First-principles data

We ran r2SCAN ΔSCF on r2SCAN+rVV10 geometries on a surface Hf atom (bonded to 5 O, and to Cl of the adsorbate; 0.6 Å below the adsorbate-free surface's top heavy atom) beside intact adsorbed ZrCl4 on bare monoclinic HfO2(001) (coverage 0.95 per nm²) (remark: its lab check passed, but had no case like this; the surface is metastable, as it has a lower form; partly dissociated, with a bond stretched by over 18%; a bond of the surface opens; less sure for a transition metal in a compound) and found that its Hf 4f7/2 BE shift from the substrate signal is 0.22 eV, its Hf 4f7/2 initial-state shift vs. the substrate line is 0.12 eV and its final-state term of ΔEB(Hf 4f7/2) relative to the substrate peak is 0.10 eV.